Relaxed structures from a DFT study of interstitial O near the interface of SiO2 on Si0.75Ge0.25(001) strained to Si

They can include metastable forms and reference structures, such as a clean host or a free molecule. Learned potentials proposed many of the starting structures, and made any amorphous part.

A periodic cell (Ge20H6O70Si113, charge -1, net moment 1 μB), relaxed in HSE06:
209
Lattice="10.8886 0 0 0 10.8886 0 0.5327 0.1803 30.2467" pbc="T T T"
O 2.907 8.154 0.122
O 8.369 2.63 0.214
Si 1.746 7.051 0.516
Si 9.507 3.704 0.733
Si 4.451 4.11 0.666
Si 7.441 7.391 0.744
Si 9.116 9.09 0.724
Si 3.968 9.293 0.665
Si 1.316 1.208 0.757
Si 7.27 1.537 0.77
O 10.334 6.181 1.248
Si 8.73 5.69 1.769
Si 10.8 7.802 1.783
Si 2.856 5.418 1.871
Si 5.608 8.184 1.987
Si 2.794 10.822 2.04
Si 5.744 2.779 2.084
Si 8.311 10.824 2.111
Si 0.073 2.589 2.173
Si 4.187 1.417 3.306
Si 1.471 4.111 3.308
Si 7.161 4.224 3.304
Si 4.226 6.764 3.294
Si 1.373 9.355 3.278
Si 6.835 9.578 3.445
Si 9.627 1.272 3.522
Si 9.523 6.947 3.627
Si 2.85 2.784 4.695
Ge 5.606 5.414 4.702
Si 2.854 8.15 4.659
Ge 5.47 0.056 4.793
Si 8.314 2.766 4.758
Ge 0.091 5.449 4.767
Ge 0.127 10.75 4.794
Si 8.178 8.296 4.908
Ge 1.502 1.37 6.112
Si 4.209 4.085 6.128
Ge 1.529 6.826 6.146
Si 4.13 9.5 6.135
Ge 6.93 1.427 6.166
Si 9.652 4.053 6.183
Ge 6.874 6.823 6.219
Si 9.611 9.538 6.265
Si 11.008 2.712 7.541
Si 5.543 2.766 7.541
Si 2.877 5.439 7.532
Si 8.299 5.426 7.532
Si 11 8.157 7.545
Si 2.83 10.877 7.523
Si 5.489 8.202 7.561
Si 8.279 10.933 7.583
Si 4.178 1.384 8.856
Si 9.627 1.402 8.939
Si 1.518 4.055 8.873
Si 6.938 4.087 8.903
Si 4.166 6.835 8.932
Si 9.644 6.793 8.883
Si 1.469 9.522 8.891
Si 6.903 9.54 8.893
Si 8.286 8.167 10.213
Si 2.88 2.737 10.26
Si 8.287 2.767 10.308
Ge 5.56 5.447 10.289
Ge 11.005 5.398 10.255
Si 2.824 8.209 10.291
Ge 5.513 10.916 10.265
Ge 10.982 10.868 10.294
Si 9.584 9.476 11.639
Ge 1.529 1.374 11.673
Ge 6.879 1.421 11.704
Si 4.208 4.069 11.686
Si 9.652 4.079 11.704
Ge 1.495 6.791 11.679
Ge 6.968 6.839 11.692
Si 4.153 9.575 11.681
Si 11.034 2.725 13.036
Si 10.92 8.11 13.006
Si 5.545 8.244 12.988
Si 8.216 10.824 12.98
Si 2.906 5.433 13.062
Si 8.329 5.443 13.091
Si 2.85 10.91 13.132
Si 5.522 2.788 13.158
Si 9.606 1.292 14.232
Si 1.412 9.436 14.309
Si 1.548 4.059 14.396
Si 4.261 6.891 14.36
Si 6.867 9.532 14.419
Si 6.968 4.141 14.487
Si 9.631 6.811 14.494
Si 4.171 1.424 14.558
Si 10.887 10.758 15.573
Si 8.368 2.653 15.671
Si 2.802 8.161 15.688
Ge 11.083 5.418 15.794
Ge 5.766 5.749 15.831
Si 8.251 8.223 15.795
Si 3.009 2.978 15.937
Ge 5.569 10.92 15.898
O 1.054 0.88 16.315
Si 10.063 3.625 16.95
Si 7.296 1.172 17.128
Si 4.2 4.607 17.066
Si 1.81 6.576 17.101
Si 3.953 9.608 17.091
Si 9.402 9.762 17.069
Si 0.793 2.018 17.434
O 2.299 2.632 17.433
Ge 6.93 7.186 17.501
O 3.021 5.61 17.633
O 8.363 10.916 17.628
H 3.021 10.529 17.795
O 5.021 3.993 18.331
H 9.62 4 18.304
O 6.811 2.038 18.422
O 1.097 7.223 18.411
O 9.988 8.971 18.383
Si 5.335 8.573 18.617
O 11.181 1.254 18.769
Si 6.32 3.424 19.091
Si 10.633 7.691 19.144
O 7.544 4.495 19.151
O 9.593 6.437 19.186
Si 8.014 6.044 19.383
O 5.92 9.873 19.453
O 4.777 7.546 19.778
Si 10.92 1.278 20.356
O 5.842 3.119 20.585
O 11.059 8.177 20.624
O 9.337 1.22 20.741
O 0.673 2.648 20.886
O 4.65 0.808 21.021
O 7.77 6.343 20.972
Si 5.643 10.43 20.952
O 0.705 10.816 20.959
O 3.261 2.995 21.221
Si 4.593 7.688 21.385
Si 4.716 2.367 21.453
O 1.606 4.995 21.646
Si 10.944 9.469 21.586
O 7.048 10.914 21.552
O 3.072 7.282 21.734
Si 8.601 0.268 21.839
Si 1.791 3.375 21.787
O 4.947 9.222 21.785
O 9.362 9.731 21.825
O 5.568 6.713 22.215
Si 7.057 6.128 22.418
Si 2.35 6.099 22.566
O 7.013 4.562 22.847
O 5.212 2.563 22.98
O 0.795 9.189 22.98
O 8.74 0.937 23.288
O 1.538 2.826 23.276
O 3.492 5.274 23.354
O 7.766 6.95 23.616
O 1.354 6.734 23.657
Si 6.225 3.517 23.813
H 2.009 3.201 24.027
Si 0.689 8.11 24.176
O 10.046 7.807 24.497
O 7.214 2.558 24.645
Si 8.083 1.198 24.734
O 5.382 4.391 24.876
Si 3.937 5.098 24.887
Si 8.626 7.247 24.96
O 7.162 10.807 25.149
O 2.807 4.097 25.481
O 1.408 8.687 25.477
O 4.018 6.534 25.599
O 9.303 1.436 25.754
O 8.81 5.869 25.791
O 7.967 8.396 25.895
O 5.445 8.789 25.932
H 2.858 10.64 26.139
Si 6.865 9.558 26.154
O 0.785 2.613 26.324
Si 4.542 7.641 26.663
Si 2.164 9.466 26.678
Si 2.037 3.523 26.789
Si 10.177 2.231 26.853
O 9.415 3.631 27.172
Si 9.014 5.204 27.26
O 3.26 8.412 27.276
O 3.102 2.636 27.609
O 1.563 4.795 27.622
O 6.878 10.191 27.644
O 5.287 4.151 27.66
O 5.413 6.823 27.761
O 1.089 9.955 27.781
O 5.35 1.456 28.004
O 7.608 5.336 28.034
O 10.183 6.028 28.041
O 10.366 1.192 28.079
Si 4.557 2.835 28.282
Si 6.034 5.436 28.338
Si 6.143 0.242 28.744
Si 0.645 5.467 28.775
Si 11.022 10.777 28.802
O 1.631 6.596 29.379
O 9.895 9.781 29.398
H 7.612 7.39 29.564
O 5.117 10.214 29.583
O 7.227 0.933 29.703
O 11.029 4.25 29.712
O 4.421 3.15 29.86
O 5.791 5.359 29.939
O 0.96 0.352 30.097
H 2.461 2.316 30.057

A periodic cell (Ge20H6O70Si113, charge -2), relaxed in HSE06:
209
Lattice="10.8886 0 0 0 10.8886 0 0.5327 0.1803 30.2467" pbc="T T T"
O 9.96 6.307 0.08
O 8.344 2.581 0.221
O 2.913 8.194 0.225
Si 1.75 7.077 0.584
Si 9.51 3.629 0.704
Si 4.467 4.146 0.701
Si 7.422 7.502 0.686
Si 3.979 9.34 0.691
Si 1.338 1.293 0.771
Si 7.218 1.545 0.806
Si 9.181 9.149 0.762
Si 8.884 5.794 1.252
Si 2.861 5.426 1.906
Si 0.159 8.209 1.92
Si 2.864 0.044 2.026
Si 5.607 8.205 1.992
Si 5.777 2.844 2.134
Si 8.303 10.854 2.127
Si 0.041 2.569 2.211
Si 4.271 1.435 3.324
Si 1.523 4.045 3.315
Si 7.237 4.281 3.28
Si 4.256 6.751 3.311
Si 9.708 6.775 3.253
Si 1.5 9.534 3.338
Si 6.884 9.54 3.435
Si 9.599 1.278 3.567
Si 2.9 2.748 4.714
Ge 0.118 5.394 4.7
Ge 5.629 5.36 4.694
Si 8.326 8.126 4.66
Si 2.893 8.155 4.66
Si 8.273 2.774 4.766
Ge 0.138 10.792 4.833
Ge 5.528 10.911 4.795
Ge 1.533 1.377 6.14
Si 4.225 4.075 6.138
Ge 1.529 6.801 6.096
Ge 6.959 6.806 6.12
Si 4.171 9.49 6.137
Ge 6.957 1.396 6.183
Si 9.667 4.037 6.155
Si 9.621 9.429 6.161
Si 0.137 2.716 7.537
Si 5.556 2.739 7.54
Si 2.878 5.426 7.512
Si 8.324 5.413 7.504
Si 11.015 8.125 7.512
Si 5.566 8.174 7.505
Si 8.308 10.846 7.526
Si 2.858 10.857 7.525
Si 9.648 1.348 8.887
Si 4.195 1.367 8.861
Si 1.529 4.052 8.874
Si 6.964 4.066 8.879
Si 4.21 6.817 8.88
Si 9.662 6.771 8.869
Si 1.486 9.491 8.866
Si 6.932 9.508 8.88
Si 8.306 8.14 10.206
Si 2.891 2.724 10.254
Si 8.309 2.724 10.267
Ge 5.579 5.422 10.262
Ge 11.015 5.385 10.254
Si 2.858 8.183 10.253
Ge 11.002 10.841 10.271
Ge 5.537 10.89 10.251
Si 9.602 9.457 11.626
Ge 1.538 1.353 11.658
Ge 6.9 1.4 11.689
Si 9.659 4.045 11.681
Si 4.226 4.054 11.672
Ge 1.52 6.779 11.66
Ge 6.978 6.814 11.678
Si 4.168 9.552 11.661
Si 11.041 2.702 13.022
Si 2.92 5.416 13.049
Si 10.939 8.095 12.993
Si 5.554 8.221 12.975
Si 8.233 10.803 12.972
Si 5.537 2.77 13.143
Si 8.335 5.411 13.073
Si 2.862 10.888 13.115
Si 9.616 1.275 14.231
Si 1.42 9.425 14.304
Si 1.555 4.041 14.378
Si 4.267 6.875 14.354
Si 6.875 9.511 14.405
Si 4.181 1.407 14.539
Si 6.975 4.123 14.482
Si 9.637 6.789 14.473
Si 10.89 10.739 15.574
Si 8.373 2.635 15.668
Si 2.804 8.144 15.684
Ge 11.09 5.4 15.777
Ge 5.77 5.733 15.827
Si 8.246 8.193 15.786
Si 3.013 2.96 15.918
Ge 5.578 10.905 15.882
O 1.047 0.846 16.349
Si 10.068 3.612 16.941
Si 7.298 1.155 17.125
Si 4.2 4.588 17.054
Si 1.807 6.557 17.097
Si 3.957 9.6 17.075
Si 9.396 9.734 17.056
Si 0.797 2.009 17.444
O 2.304 2.619 17.417
Ge 6.92 7.17 17.506
O 3.019 5.588 17.624
O 8.364 10.893 17.62
H 3.026 10.526 17.772
O 5.017 3.967 18.319
H 9.621 4 18.29
O 6.808 2.017 18.422
O 1.085 7.192 18.41
O 9.984 8.944 18.369
Si 5.318 8.565 18.615
O 11.2 1.286 18.802
Si 6.312 3.403 19.091
O 7.535 4.474 19.148
Si 10.621 7.667 19.142
O 9.577 6.416 19.189
Si 7.998 6.024 19.392
O 5.904 9.861 19.455
O 4.726 7.549 19.766
Si 10.916 1.269 20.387
O 5.826 3.108 20.584
O 11.034 8.161 20.621
O 9.325 1.204 20.737
O 4.638 0.803 21.023
O 0.666 2.614 20.972
O 7.747 6.322 20.977
Si 5.623 10.419 20.955
O 0.688 10.789 20.96
O 3.25 2.981 21.255
Si 4.55 7.681 21.378
Si 4.71 2.359 21.472
Si 10.917 9.447 21.593
O 7.032 10.898 21.55
O 1.591 4.969 21.691
O 3.037 7.262 21.741
Si 8.582 0.264 21.844
O 4.911 9.214 21.777
O 9.337 9.722 21.826
Si 1.792 3.355 21.857
O 5.532 6.704 22.186
Si 7.022 6.139 22.428
Si 2.331 6.085 22.604
O 6.968 4.584 22.885
O 5.221 2.55 22.989
O 0.759 9.165 22.986
O 8.722 0.955 23.279
O 1.569 2.813 23.35
O 3.47 5.276 23.402
O 7.716 7.006 23.597
O 1.32 6.724 23.672
Si 6.195 3.523 23.851
H 1.951 3.232 24.129
Si 0.647 8.095 24.195
O 10.005 7.786 24.502
Si 8.096 1.226 24.743
O 7.215 2.58 24.658
O 5.317 4.354 24.915
Si 3.899 5.124 24.953
Si 8.569 7.256 24.965
O 7.171 10.837 25.151
O 1.373 8.688 25.477
O 2.729 4.228 25.601
O 4.063 6.591 25.585
O 9.339 1.461 25.729
O 8.681 5.856 25.755
O 7.945 8.427 25.899
O 5.432 8.845 25.954
H 2.831 10.652 26.072
Si 6.857 9.601 26.168
O 0.741 2.746 26.401
Si 4.532 7.689 26.682
Si 2.141 9.494 26.654
Si 10.144 2.293 26.873
Si 1.942 3.707 26.949
O 9.269 3.625 27.16
Si 8.963 5.224 27.241
O 3.24 8.459 27.269
O 6.864 10.259 27.647
O 3.034 2.755 27.697
O 5.251 4.206 27.693
O 1.069 10.012 27.738
O 1.454 4.936 27.784
O 5.385 6.879 27.794
O 10.154 6.039 27.914
O 5.282 1.494 28.01
O 10.324 1.227 28.081
O 7.573 5.394 28.053
Si 4.513 2.892 28.315
Si 6.007 5.487 28.368
Si 6.09 0.286 28.747
Si 11.053 10.851 28.79
Si 11.35 5.651 29.036
O 1.806 6.588 29.437
H 7.593 7.673 29.492
O 9.968 9.855 29.454
O 5.082 10.217 29.564
O 7.149 0.954 29.744
O 11.019 4.134 29.681
O 4.476 3.162 29.906
O 1.087 0.453 30.008
O 5.78 5.415 29.973
H 2.472 2.508 30.186

A periodic cell (Ge20H6O70Si113, charge +1, net moment 1 μB), relaxed in HSE06:
209
Lattice="10.8886 0 0 0 10.8886 0 0.5327 0.1803 30.2467" pbc="T T T"
O 2.736 8.357 0.046
O 8.392 2.758 0.252
Si 1.482 7.337 0.314
Si 3.914 9.378 0.587
Si 1.294 1.31 0.698
Si 7.322 1.596 0.725
Si 4.525 4.027 0.672
Si 9.133 9.148 0.736
Si 9.469 3.876 0.818
O 2.069 5.927 0.831
Si 7.454 7.4 0.762
Si 5.555 8.215 1.91
Si 0.081 8.269 1.934
Si 2.835 0.072 1.974
Si 2.983 5.221 1.989
Si 8.318 5.558 1.998
Si 5.789 2.724 2.088
Si 8.303 10.872 2.082
Si 0.072 2.657 2.152
Si 4.254 1.399 3.325
Si 4.238 6.786 3.275
Si 9.744 6.822 3.35
Si 1.488 9.568 3.321
Si 1.543 4.002 3.394
Si 7.034 4.165 3.42
Si 6.857 9.552 3.37
Si 9.633 1.314 3.482
Si 2.88 8.179 4.651
Si 8.322 8.195 4.685
Si 2.919 2.713 4.767
Si 8.344 2.768 4.794
Ge 0.171 5.416 4.756
Ge 5.559 5.457 4.765
Ge 0.139 10.838 4.819
Ge 5.533 10.899 4.79
Ge 1.556 6.837 6.126
Ge 6.983 6.848 6.14
Si 4.172 9.496 6.132
Ge 1.538 1.365 6.171
Ge 6.952 1.41 6.166
Si 4.217 4.082 6.166
Si 9.697 4.068 6.179
Si 9.624 9.491 6.166
Si 2.888 5.449 7.549
Si 8.332 5.431 7.529
Si 5.563 8.194 7.529
Si 11.017 8.162 7.523
Si 8.312 10.888 7.546
Si 0.151 2.727 7.567
Si 5.573 2.759 7.557
Si 2.868 10.85 7.554
Si 4.203 1.382 8.864
Si 9.655 1.372 8.91
Si 1.536 4.071 8.893
Si 6.974 4.083 8.895
Si 4.223 6.832 8.905
Si 9.671 6.799 8.874
Si 1.492 9.501 8.889
Si 6.933 9.537 8.886
Si 8.308 8.162 10.22
Si 2.901 2.737 10.276
Si 8.316 2.744 10.299
Ge 5.592 5.438 10.293
Ge 11.022 5.41 10.276
Si 2.862 8.19 10.287
Ge 5.542 10.911 10.275
Ge 11.011 10.858 10.297
Si 9.608 9.472 11.64
Ge 1.548 1.369 11.674
Ge 6.903 1.418 11.706
Si 4.235 4.068 11.689
Si 9.669 4.066 11.698
Ge 1.527 6.788 11.685
Ge 6.99 6.833 11.694
Si 4.174 9.568 11.676
Si 11.049 2.717 13.045
Si 10.942 8.107 13.016
Si 5.561 8.234 12.997
Si 8.237 10.817 12.988
Si 2.927 5.423 13.076
Si 8.346 5.429 13.098
Si 2.869 10.901 13.137
Si 5.545 2.785 13.168
Si 9.619 1.289 14.242
Si 1.429 9.434 14.315
Si 1.562 4.049 14.401
Si 4.274 6.884 14.369
Si 6.886 9.524 14.42
Si 6.985 4.137 14.501
Si 9.647 6.8 14.497
Si 4.189 1.42 14.554
Si 10.898 10.751 15.587
Si 8.385 2.648 15.689
Si 2.811 8.156 15.696
Ge 11.097 5.406 15.804
Ge 5.777 5.745 15.843
Si 8.257 8.208 15.805
Si 3.022 2.967 15.944
Ge 5.587 10.916 15.893
O 1.058 0.881 16.319
Si 10.081 3.616 16.97
Si 7.305 1.164 17.14
Si 4.208 4.598 17.075
Si 1.816 6.571 17.116
Si 3.96 9.62 17.077
Si 9.411 9.747 17.082
O 2.317 2.62 17.433
Si 0.81 2.005 17.459
Ge 6.926 7.181 17.512
O 3.028 5.602 17.629
O 8.371 10.903 17.624
H 3.024 10.551 17.76
O 5.023 3.976 18.331
H 9.629 4.005 18.316
O 6.805 2.02 18.427
O 1.095 7.21 18.42
O 9.994 8.954 18.387
Si 5.317 8.578 18.616
O 11.211 1.241 18.791
Si 6.317 3.406 19.103
O 7.543 4.474 19.138
O 9.585 6.419 19.175
Si 10.628 7.672 19.158
Si 8.011 6.021 19.38
O 5.91 9.865 19.454
O 4.699 7.558 19.742
Si 10.92 1.248 20.38
O 5.833 3.107 20.594
O 11.036 8.149 20.641
O 9.327 1.187 20.72
O 0.666 2.607 20.939
O 4.636 0.797 21.024
O 7.746 6.327 20.957
Si 5.623 10.415 20.959
O 0.691 10.779 20.981
O 3.253 2.982 21.251
Si 4.532 7.678 21.355
Si 4.709 2.352 21.469
Si 10.914 9.44 21.607
O 7.028 10.897 21.56
O 1.586 4.965 21.682
O 3.018 7.269 21.731
Si 8.582 0.254 21.83
Si 1.785 3.347 21.828
O 4.916 9.201 21.771
O 9.332 9.711 21.833
O 5.502 6.668 22.14
Si 6.997 6.13 22.388
Si 2.328 6.082 22.585
O 6.975 4.582 22.872
O 5.218 2.544 22.992
O 0.736 9.151 23.016
O 8.734 0.953 23.267
O 1.548 2.808 23.328
O 3.478 5.274 23.383
O 7.66 7.026 23.559
O 1.347 6.707 23.693
Si 6.206 3.517 23.831
H 1.987 3.227 24.072
Si 0.625 8.057 24.194
O 9.991 7.688 24.487
Si 8.096 1.22 24.715
O 7.224 2.579 24.658
O 5.336 4.351 24.911
Si 3.932 5.134 24.915
Si 8.527 7.228 24.908
O 7.183 10.828 25.149
O 1.285 8.64 25.528
O 2.753 4.243 25.592
O 4.087 6.586 25.589
O 9.338 1.449 25.726
O 8.576 5.799 25.686
O 7.944 8.392 25.883
O 5.438 8.858 25.996
H 2.791 10.616 26.023
Si 6.884 9.587 26.153
O 0.723 2.785 26.431
Si 2.109 9.472 26.636
Si 4.529 7.694 26.679
Si 10.125 2.274 26.859
Si 2.004 3.652 26.892
O 9.262 3.613 27.186
Si 8.869 5.188 27.153
O 3.216 8.441 27.26
O 6.94 10.237 27.648
O 3.057 2.694 27.661
O 5.219 4.206 27.684
O 1.594 4.894 27.834
O 10.092 6.053 27.779
O 5.341 6.882 27.839
O 1.092 10.031 27.77
O 5.348 1.491 27.936
O 7.542 5.388 28.045
O 10.325 1.238 28.098
Si 4.542 2.852 28.269
Si 5.972 5.482 28.36
Si 6.172 0.311 28.692
Si 11.378 5.702 28.689
Si 11.015 10.825 28.784
O 1.147 7.078 29.245
O 9.918 9.801 29.416
H 7.738 7.293 29.58
O 5.148 10.287 29.556
O 7.239 1.046 29.656
O 4.483 3.075 29.876
O 10.866 4.713 29.861
H 2.39 2.439 29.987
O 5.773 5.355 29.975
O 0.955 0.402 30.093

A periodic cell (Ge20H6O70Si113, charge -1, net moment 1 μB), relaxed in HSE06:
209
Lattice="10.8886 0 0 0 10.8886 0 0.5327 0.1803 30.2467" pbc="T T T"
O 9.999 6.288 0.118
O 8.322 2.576 0.229
O 2.905 8.193 0.221
Si 1.744 7.074 0.57
Si 1.322 1.294 0.747
Si 9.481 3.622 0.714
Si 4.438 4.163 0.666
Si 7.398 7.524 0.651
Si 9.176 9.149 0.737
Si 3.968 9.346 0.67
Si 7.22 1.507 0.786
Si 8.872 5.836 1.232
Si 2.853 5.429 1.899
Si 0.146 8.201 1.903
Si 2.842 0.039 2.007
Si 5.601 8.223 1.978
Si 5.708 2.777 2.059
Si 8.307 10.843 2.124
Si 0.049 2.583 2.201
Si 4.237 1.41 3.333
Si 1.523 4.054 3.314
Si 4.249 6.768 3.285
Si 9.697 6.789 3.263
Si 1.495 9.522 3.329
Si 6.884 9.54 3.432
Si 9.633 1.254 3.546
Si 7.03 4.038 3.481
Si 2.893 2.752 4.715
Ge 0.124 5.408 4.698
Ge 5.591 5.435 4.744
Si 8.33 8.144 4.669
Si 2.894 8.158 4.656
Si 8.353 2.702 4.84
Ge 0.158 10.784 4.835
Ge 5.526 10.905 4.79
Ge 1.538 1.376 6.148
Ge 1.534 6.808 6.1
Ge 6.986 6.829 6.145
Si 4.171 9.489 6.139
Ge 6.94 1.37 6.209
Si 4.216 4.067 6.152
Si 9.695 4.06 6.178
Si 9.631 9.437 6.169
Si 2.878 5.434 7.522
Si 8.331 5.415 7.523
Si 0.134 8.13 7.519
Si 5.566 8.181 7.516
Si 8.318 10.84 7.544
Si 2.864 10.859 7.531
Si 0.15 2.716 7.551
Si 5.563 2.746 7.553
Si 4.2 1.368 8.869
Si 9.653 1.353 8.898
Si 1.536 4.053 8.886
Si 6.968 4.071 8.893
Si 4.214 6.82 8.89
Si 9.672 6.778 8.879
Si 1.492 9.495 8.874
Si 6.934 9.509 8.895
Si 8.311 8.142 10.217
Si 2.898 2.725 10.264
Si 8.314 2.727 10.279
Ge 5.582 5.428 10.273
Ge 11.023 5.388 10.264
Si 2.862 8.187 10.261
Ge 11.008 10.844 10.279
Ge 5.542 10.895 10.262
Si 9.607 9.461 11.634
Ge 1.543 1.356 11.667
Ge 6.904 1.404 11.698
Si 9.665 4.049 11.689
Si 4.231 4.057 11.681
Ge 1.526 6.782 11.668
Ge 6.983 6.817 11.688
Si 4.173 9.555 11.669
Si 11.046 2.705 13.03
Si 10.944 8.098 13
Si 5.559 8.225 12.983
Si 8.237 10.806 12.978
Si 2.925 5.419 13.056
Si 8.341 5.415 13.082
Si 2.867 10.89 13.122
Si 5.543 2.774 13.151
Si 9.618 1.278 14.235
Si 1.425 9.426 14.309
Si 1.559 4.045 14.385
Si 4.272 6.877 14.36
Si 6.88 9.515 14.413
Si 4.186 1.41 14.545
Si 6.98 4.126 14.49
Si 9.643 6.793 14.481
Si 10.896 10.743 15.577
Si 8.378 2.639 15.674
Si 2.809 8.147 15.688
Ge 11.095 5.403 15.784
Ge 5.776 5.737 15.833
Si 8.254 8.199 15.791
Si 3.019 2.964 15.924
Ge 5.582 10.907 15.888
O 1.056 0.861 16.331
Si 10.075 3.614 16.948
Si 7.302 1.158 17.131
Si 4.205 4.592 17.06
Si 1.812 6.562 17.104
Si 3.96 9.603 17.079
Si 9.405 9.74 17.063
Si 0.804 2.01 17.443
O 2.312 2.621 17.419
Ge 6.929 7.174 17.508
O 3.025 5.594 17.624
O 8.368 10.897 17.62
H 3.027 10.532 17.77
O 5.022 3.97 18.321
H 9.627 4.002 18.296
O 6.81 2.019 18.424
O 1.089 7.197 18.414
O 9.989 8.947 18.372
Si 5.325 8.569 18.618
O 11.2 1.269 18.788
Si 6.316 3.406 19.095
O 7.541 4.475 19.145
Si 10.625 7.671 19.15
O 9.582 6.42 19.192
Si 8.005 6.024 19.394
O 5.91 9.867 19.451
O 4.74 7.548 19.766
Si 10.917 1.27 20.375
O 5.829 3.113 20.587
O 11.038 8.167 20.627
O 9.328 1.209 20.727
O 0.669 2.624 20.94
O 4.638 0.808 21.014
O 7.745 6.32 20.977
Si 5.625 10.426 20.951
O 0.692 10.796 20.96
O 3.251 2.989 21.248
Si 4.555 7.687 21.378
Si 4.707 2.362 21.468
O 7.033 10.907 21.547
Si 10.921 9.457 21.595
O 1.588 4.978 21.674
O 3.04 7.269 21.733
Si 8.584 0.272 21.837
Si 1.786 3.363 21.836
O 4.914 9.221 21.773
O 9.34 9.732 21.829
O 5.534 6.712 22.195
Si 7.021 6.138 22.427
Si 2.329 6.091 22.588
O 6.961 4.585 22.887
O 5.214 2.547 22.988
O 0.763 9.176 22.989
O 8.722 0.97 23.271
O 1.548 2.82 23.328
O 3.466 5.275 23.387
O 7.725 6.998 23.597
O 1.326 6.729 23.665
Si 6.186 3.522 23.848
H 1.935 3.237 24.104
Si 0.654 8.098 24.189
O 10.014 7.786 24.506
Si 8.089 1.23 24.731
O 7.206 2.583 24.663
O 5.304 4.35 24.915
Si 3.891 5.126 24.936
Si 8.579 7.255 24.958
O 7.168 10.835 25.136
O 1.377 8.686 25.479
O 2.714 4.241 25.592
O 4.052 6.59 25.579
O 9.325 1.458 25.732
O 8.696 5.861 25.764
O 7.947 8.423 25.894
O 5.431 8.841 25.929
Si 6.856 9.595 26.142
H 2.834 10.659 26.066
O 0.74 2.73 26.385
Si 2.15 9.497 26.644
Si 4.533 7.691 26.663
Si 10.141 2.288 26.86
Si 1.941 3.69 26.927
O 9.283 3.628 27.166
Si 8.97 5.224 27.242
O 3.25 8.466 27.267
O 6.856 10.245 27.63
O 3.043 2.74 27.665
O 5.258 4.206 27.685
O 1.086 10.015 27.743
O 1.447 4.892 27.803
O 5.391 6.882 27.778
O 10.151 6.038 27.945
O 5.298 1.499 28.009
O 10.327 1.23 28.079
O 7.58 5.392 28.062
Si 4.514 2.891 28.29
Si 6.01 5.492 28.348
Si 6.09 0.272 28.722
Si 11.048 10.846 28.775
Si 11.361 5.626 29.028
O 1.808 6.578 29.424
O 9.957 9.844 29.43
H 7.568 7.684 29.459
O 5.069 10.219 29.549
O 7.159 0.912 29.734
O 10.993 4.13 29.704
O 4.452 3.171 29.885
O 1.047 0.433 30.032
O 5.772 5.424 29.96
H 2.454 2.486 30.132
